DFT results

Ba4P2O in No. 64, (110) facet, 6.5 Å thick by HSE06 hybrid DFT → average nearest-neighbor distance 2.740 Å, slab thickness d between the centres of the outermost atoms 5.509 Å, shortest interatomic distance d_min 2.408 Å
NiCu5 in Amm2, (010) surface, 7.5 Å film by r2SCAN meta-GGA → average nearest-neighbor distance 2.422 Å, slab thickness d between the centres of the outermost atoms 6.145 Å, shortest interatomic distance d_min 2.327 Å
wolframite-type magnesium tungsten oxide in No. 13, (001) facet, 4.9 Å thick by DFT (PBEsol) → average nearest-neighbor distance 1.811 Å, slab thickness d between the centres of the outermost atoms 4.199 Å, shortest interatomic distance d_min 1.777 Å
orthorhombic platinum silicide in No. 62, (110) facet, 7.6 Å thick by r2SCAN meta-GGA → average nearest-neighbor distance 2.357 Å, slab thickness d between the centres of the outermost atoms 6.761 Å, shortest interatomic distance d_min 2.305 Å
MnNb2Ta2 in No. 139, (001) facet, 8.1 Å thick by r2SCAN meta-GGA → average nearest-neighbor distance 2.742 Å, slab thickness d between the centres of the outermost atoms 6.380 Å, shortest interatomic distance d_min 2.694 Å
In5P4As in No. 82, (100) facet, 9.3 Å thick by r2SCAN meta-GGA → average nearest-neighbor distance 2.517 Å, slab thickness d between the centres of the outermost atoms 8.950 Å, shortest interatomic distance d_min 2.231 Å
ScAu2AgGa2 in P-3m1, (11-20) surface, 6.7 Å film by r2SCAN meta-GGA → average nearest-neighbor distance 2.695 Å, slab thickness d between the centres of the outermost atoms 4.838 Å, shortest interatomic distance d_min 2.582 Å
gadolinium tantalate in No. 13, (010) facet, 5.5 Å thick by DFT (PBEsol) → average nearest-neighbor distance 1.944 Å, slab thickness d between the centres of the outermost atoms 4.535 Å, shortest interatomic distance d_min 1.831 Å
Sn5In2 in No. 71, (100) facet, 8.5 Å thick by r2SCAN meta-GGA → average nearest-neighbor distance 3.038 Å, slab thickness d between the centres of the outermost atoms 7.617 Å, shortest interatomic distance d_min 2.891 Å
Al4RhGe in No. 141, (110) facet, 4.2 Å thick by r2SCAN meta-GGA → average nearest-neighbor distance 2.464 Å, slab thickness d between the centres of the outermost atoms 3.019 Å, shortest interatomic distance d_min 2.367 Å
Ru3NbTi2, (110) thin film, ~9 Å slab cut parallel to {110} of the cubic parent structure, with Al occupying the outermost Ru sites by DFT (PBEsol) → average nearest-neighbor distance 2.610 Å, thickness between the outermost atoms 7.265 Å, shortest interatomic distance between a substituted site and the remainder of the film 2.676 Å
Mo2S2SeTe in No. 12, 2D form, 1 monolayer by HSE06+D3 → average nearest-neighbor distance 2.452 Å, thickness between the outermost atoms 3.624 Å, unit-cell edge length a 3.254 Å, lattice parameter b 5.592 Å
orthorhombic yttrium orthoferrite, (100) facet, 8.3 Å thick by DFT (PBEsol) → average nearest-neighbor distance 1.955 Å, slab thickness d between the centres of the outermost atoms 7.305 Å, shortest interatomic distance d_min 1.833 Å
Zn5Ni2La, (010) thin film, film thickness ~7 Å, plane indexed on the ordered lattice, Mg replacing the outermost Zn atoms by DFT (PBEsol) → average nearest-neighbor distance 2.525 Å, thickness between the outermost atoms 6.661 Å, shortest interatomic distance between a substituted site and the remainder of the film 2.596 Å
AlTaY in No. 129, (100) facet, 8.1 Å thick by r2SCAN meta-GGA → average nearest-neighbor distance 2.829 Å, slab thickness d between the centres of the outermost atoms 6.289 Å, shortest interatomic distance d_min 2.723 Å
Hg5Se2Te3 in No. 119, (100) facet, 6.8 Å thick by r2SCAN meta-GGA → average nearest-neighbor distance 2.713 Å, slab thickness d between the centres of the outermost atoms 5.090 Å, shortest interatomic distance d_min 2.636 Å
AgAuHf, (110) thin film, around 8 angstroms thick, outermost silver swapped out for copper by DFT (PBEsol) → average nearest-neighbor distance 2.788 Å, thickness between the outermost atoms 4.894 Å, shortest interatomic distance between a substituted site and the remainder of the film 2.699 Å
SnIn2Ag8 in No. 12, (100) facet, 14.3 Å thick by r2SCAN meta-GGA → average nearest-neighbor distance 2.887 Å, slab thickness d between the centres of the outermost atoms 13.58 Å, shortest interatomic distance d_min 2.842 Å
Zr2SbP in P63/mmc, (11-20) surface, 9.5 Å film by r2SCAN meta-GGA → average nearest-neighbor distance 2.618 Å, slab thickness d between the centres of the outermost atoms 8.226 Å, shortest interatomic distance d_min 2.490 Å
PdNb in No. 12, (100) facet, 4.5 Å thick by r2SCAN meta-GGA → average nearest-neighbor distance 2.631 Å, slab thickness d between the centres of the outermost atoms 2.174 Å, shortest interatomic distance d_min 2.620 Å
UNi2As2 in P4/nmm, (100) surface, 8.3 Å film by DFT (PBEsol) → average nearest-neighbor distance 2.409 Å, slab thickness d between the centres of the outermost atoms 6.952 Å, shortest interatomic distance d_min 2.303 Å
MoTaS2Se2 in No. 10, 2D form, 1 monolayer by r²SCAN+D3(BJ) → average nearest-neighbor distance 2.467 Å, thickness between the outermost atoms 3.214 Å, unit-cell edge length a 3.329 Å, lattice parameter b 5.777 Å
MgY6Ru5 in Immm, (001) surface, 21.6 Å film by r2SCAN meta-GGA → average nearest-neighbor distance 2.903 Å, slab thickness d between the centres of the outermost atoms 19.66 Å, shortest interatomic distance d_min 2.783 Å
SnCdS2 in No. 186, (11-20) facet, 6.0 Å thick by HSE06 hybrid DFT → average nearest-neighbor distance 2.525 Å, slab thickness d between the centres of the outermost atoms 4.560 Å, shortest interatomic distance d_min 2.460 Å
PtSn4 in P4/nbm, (100) surface, 9.7 Å film by r2SCAN meta-GGA → average nearest-neighbor distance 2.703 Å, slab thickness d between the centres of the outermost atoms 8.867 Å, shortest interatomic distance d_min 2.681 Å
tantalum metal in No. 194, (0001) facet, 9.3 Å thick by r2SCAN meta-GGA → average nearest-neighbor distance 2.759 Å, slab thickness d between the centres of the outermost atoms 8.693 Å, shortest interatomic distance d_min 2.674 Å
Ga2ZnSr in No. 63, (001) facet, 13.4 Å thick by r2SCAN meta-GGA → average nearest-neighbor distance 2.691 Å, slab thickness d between the centres of the outermost atoms 12.07 Å, shortest interatomic distance d_min 2.464 Å
InAgSeTe in No. 9, (010) facet, 8.8 Å thick by HSE06 hybrid DFT → average nearest-neighbor distance 2.653 Å, slab thickness d between the centres of the outermost atoms 7.715 Å, shortest interatomic distance d_min 2.586 Å
PtSSe in No. 8, 2D form, 1 monolayer by HSE06+D3 → average nearest-neighbor distance 2.422 Å, thickness between the outermost atoms 2.544 Å, unit-cell edge length a 3.592 Å, lattice parameter b 6.223 Å
Ti4N3 in R-3m, (11-20) surface, 5.9 Å film by r2SCAN meta-GGA → average nearest-neighbor distance 1.980 Å, slab thickness d between the centres of the outermost atoms 4.418 Å, shortest interatomic distance d_min 1.887 Å
AlV3 in No. 65, (010) facet, 8.5 Å thick by r2SCAN meta-GGA → average nearest-neighbor distance 2.520 Å, slab thickness d between the centres of the outermost atoms 6.620 Å, shortest interatomic distance d_min 2.455 Å
Ta3Zr2C5 in No. 139, (001) facet, 11.3 Å thick by r2SCAN meta-GGA → average nearest-neighbor distance 2.214 Å, slab thickness d between the centres of the outermost atoms 8.907 Å, shortest interatomic distance d_min 2.190 Å